Computed values

Crystal & Symmetry & System & Theory & Metastable transition level above valence band (+1/0) [eV] & Metastable transition level below conduction band (+1/0) [eV] & Metastable transition level above valence band (-2/-3) [eV] & Metastable transition level below conduction band (-2/-3) [eV] & Metastable transition level above valence band (-3/-4) [eV] & Metastable transition level below conduction band (-3/-4) [eV] \\
\hline
hafnium(IV) oxide & Pca2$_{1}$ & V$_{O}$–Sr$_{Hf}$ complex & HSE06 hybrid DFT & 0.67 & 5.42 & 5.67 & 0.41 & 5.47 & 0.62 \\